Simulation summary

- Si(100)-(2×1), with one OH and one H on each dimer, and every OH on the same side of the row, surface Si atom (bonded to H and 3 Si; 2.9 Å below the adsorbate-free surface's top heavy atom) beside reacted HI (split into I (on Si) and H (on Si)), coverage 0.85 per nm²: r2SCAN on r2SCAN+rVV10 geometries (remark: the surface is metastable, as it has a lower form; other products may be lower) ground-state QTAIM charge of Si 0.59 e, QTAIM charge of Si in the presence of the core hole, including the hole's charge -0.80 e
- HfSiO4 (space group I41/amd), vanadium (V, which isn't a vacancy) on Hf's site, charge +1, atom: Si with 4 O at 1.62 to 1.66 Å, 3.5 Å from the defect: r²SCAN Si Bader charge q (ground state) 3.18 e, Bader charge difference Δq of Si (defective minus pristine crystal) -0.01 e
- hexagonal La₂O₃, Si_La–Hᵢ, charge -2, atom: Si with 3 O at 1.71 to 1.81 Å and 1 La at 3.22 Å, part of the defect: r²SCAN Si Bader charge q (ground state) 1.77 e
- (0001)-oriented β-Si₃N₄ with surface concentrations of 6.0 × 10¹⁴ NH₂/cm² and 6.0 × 10¹⁴ NH/cm², Si atom (in a molecule with no bond to the surface; bonded to 2 H and 2 N) of intact adsorbed SiH2(NHtBu)2, 0.67 nm⁻² coverage: r2SCAN on r2SCAN+rVV10 geometries ground-state QTAIM charge of Si 2.88 e, QTAIM charge of Si in the presence of the core hole, including the hole's charge 2.46 e, Bader electron gain ΔN of the adsorbate in response to core ionization (overestimates the transferred charge) 0.08
- wurtzite GaN (space group P63mc), Cd on Ga's site next to Si on Ga's site, charge 0, atom: Si with 4 N at 1.73 to 1.79 Å, part of the defect: r²SCAN Si Bader charge q (ground state) 3.04 e